crystal & space group & system & method & result \\
\hline
PbHfO$_4$ & Pc, No. 7 & - & HSE06 & computed band gap 2.7 eV \\
NC–Si(μ-CH$_2$)Si–NH$_2$ dimer structure strained by −2% & - & - & r²SCAN ΔSCF with a full core hole & Si 2p shift of the right atom 0.57 eV \\
DyMgCoNi$_3$ & R3m, No. 160 & species: N2 & r2SCAN & energy given off on taking up N2 6.71 eV per molecule; mass that the first step takes up as N2 1.0 % \\
Rb2ScInO4 & Pm & - & r2SCAN & magnetic moment 0.0 μB/atom \\
AcOI & P4/nmm & - & HSE06 & computed band gap 4.8 eV \\
Ba$_4$ScRh$_5$ & Cmmm, No. 65 & - & r2SCAN & formation energy -0.3 eV/atom \\
Cu3TaTe4 & P-43m & - & r²SCAN+rVV10 & magnetic moment 0.0 μB/atom \\
GaAs: the GaAs(110) surface with 1 O, 1 S and 2 H added, structure 93506c & - & - & PBEsol & energy from the start -1.58 eV \\